{"compound": "hydroxyl-terminated hexagonal La₂O₃(0001) with a surface OH density of 10.0 nm⁻²", "system": "surface O atom (bonded to H and 2 La, and to Al of the adsorbate; donating an H bond to O; 0.2 Å above the adsorbate-free surface's top heavy atom) beside the adsorbed product of the step O-AlEt2* + H2O → O-AlEt(OH)* + C2H6 (earlier: AlEt3 monomer binds at O-H and loses Et as C2H6), coverage 0.83 per nm²", "method": "PBEsol ΔSCF on r2SCAN+rVV10 geometries", "remark": "its lab check passed, but had no case like this; one of several forms of this termination; the surface is metastable, as it has a lower form; the product may have lower forms; a little less sure, as it converged slowly", "O 1s binding energy (referenced to the vacuum level of the adsorbate-free surface, calibrated to one measured line) [eV]": 535.28}
{"compound": "Cl atom replacing Si at the coincident-lattice interface between tetragonal MoSi₂(110) and the (001) face of TiN", "system": "one solute atom per 1.06 nm², matched at 6:12 surface cells, rotated by 1.7°, TiN strained by 2.7% and -3.8%", "method": "r2SCAN", "remark": "this method missed its lab check; an idealized interface, with no sites tried inside the TiN", "Δ(2γ_int) per solute atom in the Rice-Wang model, solute on the MoSi₂ fracture surface (negative = embrittling) [eV]": -2.33, "ΔW_sep/A, solute on the MoSi₂ fracture surface [J/m2]": -0.35}
{"compound": "dissociation of adsorbed CH₃CH₂I into adsorbed CH₃CHI and H on Rh(111) with 1.9 preadsorbed Cp ligands per nm²", "system": "1.57 nm² cell", "method": "harmonic transition-state theory on optB88-vdW//rev-vdW-DF2", "remark": "the same calculation in rev-vdW-DF2 missed its lab check on clean surfaces' barriers; any barrier to entering the layer is left out; only an estimate, as no saddle converged; may be too fast, as any rise to the separated fragments isn't counted; a reactant or product has no intact minimum; further bonds break past the saddle", "common logarithm of the reaction probability per surface collision from the gas phase at 300 °C, layer blocking not included": 0.0}
{"compound": "hydroxylated (001) surface of anatase TiO₂ with 4.7 terminal OH groups per nm²", "system": "F atom (bonded to Mo, and to Ti of the surface; F-Mo 2.06 Å, F-surface Ti 2.07 Å) of intact adsorbed MoF6, coverage 0.78 per nm²", "method": "r2SCAN+rVV10", "remark": "the real surface's full reconstruction is left out; at best metastable, as a reacted form is lower", "height relative to the topmost heavy atom of the surface before adsorption [Å]": 0.4}
{"compound": "bare Si0.5Ge0.5(100), with buckled dimers (p(2×2))", "system": "surface Ge atom (bonded to Si and 2 Ge, and to Mo of the adsorbate; 0.5 Å below the adsorbate-free surface's top heavy atom) beside reacted Mo(CO)6 (split into C5MoO5 (on Ge and Si) and CO (on Si)), coverage 0.82 per nm²", "method": "PBEsol ΔSCF on r2SCAN+rVV10 geometries", "remark": "its lab check passed, but had no case like this; one random arrangement of the alloy; a 3p hole stands in for the 3d one; other products may be lower", "Ge 3d5/2 binding energy (referenced to the vacuum level of the adsorbate-free surface, calibrated to one measured line) [eV]": 33.97, "Ge 3d5/2 chemical shift referenced to the substrate's own Ge 3d5/2 line [eV]": 0.05}
{"compound": "amorphous oxide with a metal composition of In:Ga:Zn = 3:1:1", "system": "O atom (bonded to 3 In and 1 Zn; 2.99 Å from the defect) at an O vacancy with one H 2.7 Å away (charge -1; as H on metal; the missing O was bonded to 2 In and 1 Ga; the metals nearest to the vacant site are In at 1.5 Å, Ga at 1.7 Å, In at 2.9 Å, Zn at 3.2 Å and In at 3.3 Å)", "method": "r2SCAN", "remark": "not checked against measurements; a learned potential made the glass; metals trap two of the electrons, and in HSE06 such forms are almost never as stable as charge +1; includes a lasting rearrangement of the glass; without the cell's charged background, about 0.2 eV higher per unit of positive charge; with the core hole its sign may differ", "initial-state contribution to the O 1s binding energy shift from the average over O atoms in the defect-free film [eV]": -0.07, "O 1s binding energy shift without final-state effects, relative to the same atom in the absence of the defect [eV]": -0.01}
{"compound": "acid hydrolysis of the Si–N bond of SiF₂-NH in the SiF₂NH(SiH₂NH) ring (silicon nitride cluster model) with H₃O⁺ in aqueous solution", "system": "3 further explicit waters, etchant at 1 mol/L, direct path with no adduct", "method": "ωB97M-V/C-PCM//B3LYP-D4", "remark": "this method missed its lab check; rough, as its top isn't a saddle; ωB97M-V's Si-N barriers are far below those from measured etch rates", "Gibbs free energy barrier at 25 °C (largest rise from the reactants or any preceding minimum) [kJ mol⁻¹]": 39.9, "common logarithm of the transition-state theory (TST) rate per bond per second in 1 molar etchant at 25 °C": 5.8}
{"compound": "hexagonal ZnO", "space_group": "#186", "system": "O monovacancy at a mixed-type threading dislocation (b = a + c), Burgers vector 1/3⟨11-23⟩, line along [0001], glide plane (1-100), lowest core structure found, one defect per 10.4 Å of line", "method": "HSE06 on r2SCAN geometries", "remark": "the same calculation in r2SCAN missed its lab check in Si; may not be converged with the cell's size", "defect–dislocation binding energy at EF = EV + 0.14 eV, positive for attraction [eV]": 2.02, "defect–dislocation binding energy at EF = EV + 2.45 eV, positive for attraction [eV]": 0.90}
{"compound": "Ba₅Sn₄O₁₃ (Ruddlesden-Popper)", "system": "stress-free, space group I4/mmm, the ideal Ruddlesden-Popper cell's axes a ≤ b", "method": "LDA", "remark": "not checked against measurements", "average cation–anion–cation bond angle between linked octahedra [°]": 179.3}
{"compound": "reaction Ru(CH3)Cp(CO)2* → Ru(CH3)Cp(CO)* + CO* on Ru(0001) precovered with 7.5 CO per nm²", "system": "1.59 nm² cell", "method": "RPBE//rev-vdW-DF2", "Ea,app (from the gas-phase reactant) [eV]": 1.68, "ΔΔE_TS (covered − clean, each vs. gas phase) [eV]": 2.11}
{"compound": "BaF2", "space_group": "Fm-3m", "system": "fluorite-type structure, in shear on (001) along [110], other stresses relaxed", "method": "RPBE", "remark": "past the first instability in r2SCAN", "τ_true(γ = 24.5%) [GPa]": 3.11, "τ_true(γ = 26.2%) [GPa]": 3.03, "τ_true(γ = 28%) [GPa]": 2.92}
{"compound": "amorphous ZrF4", "system": "reaction Zr* + F* + HI(g) → ZrI* + HF(g) at a top Zr atom (originally bonded to 6 F), 1.39 nm² cell", "method": "rev-vdW-DF2//r2SCAN+rVV10", "remark": "not checked against measurements; one site of one small amorphous model", "reaction energy of the ligand's uptake [eV]": 0.41}
{"compound": "first transition state in the aqueous cleavage of the Si-O bond of SiF3-OAl(OH)2(H2O) (a cluster model of a silicate of Al) by OH⁻", "system": "3 further explicit waters, etchant at 1 mol/L, associative path; at this point: Si-O forms", "method": "B3LYP-D4/C-PCM", "Si(central)–O(leaving) bond length [Å]": 1.560, "imaginary frequency magnitude [cm^-1]": 70, "interatomic distance r(Si-O) for the developing bond [Å]": 2.599, "angle θ between the incipient bond and the bond to the leaving group (LG) [°]": 83}
{"compound": "amorphous Ga-Zn oxide (Ga:Zn = 1:2)", "system": "O atom (bonded to 2 Ga and 1 Zn at 1.81 to 2.01 Å), defect-free, quenched sample 3", "method": "r2SCAN with semicore states", "remark": "such values missed their lab check; a learned potential made the glass; the sign means little, as η is near 1", "C_Q(¹⁷O) [MHz]": 5.69}
{"compound": "Ga vacancy near the interface between Al₂O₃ and In₀.₅Ga₀.₅As(110)", "system": "9.1 Å into the In0.5Ga0.5As from interface 2, the lower (110) face of In0.5Ga0.5As against Al2O3, at a site bonded to 4 As, Fermi level at the VBM of In0.5Ga0.5As, against α-Ga", "method": "HISS", "remark": "one site in one model; a hybrid's energy for a metal is a doubtful reference; not checked against measurements", "formation energy (q = -1) [eV]": 4.72, "formation energy (q = -2) [eV]": 5.08, "formation energy (q = -3) [eV]": 5.69}
{"compound": "the gas-phase insertion Sn(CH3)4 + SiHCl → Sn(SiHClCH3)(CH3)3", "method": "transition-state theory with Eckart tunneling on CCSD(T)//ωB97X-D3(BJ)", "remark": "the same calculation in ωB97M-V missed its lab check on rates; may be far slower at low pressure; its basis overbinds saddles with such heavy atoms, so the barrier is probably too low", "log₁₀[k∞(100 °C)/(cm³ molec⁻¹ s⁻¹)]": -17.4, "log₁₀[k∞(200 °C)/(cm³ molec⁻¹ s⁻¹)]": -16.7, "log₁₀[k∞(300 °C)/(cm³ molec⁻¹ s⁻¹)]": -16.2, "log₁₀[k∞(400 °C)/(cm³ molec⁻¹ s⁻¹)]": -15.9}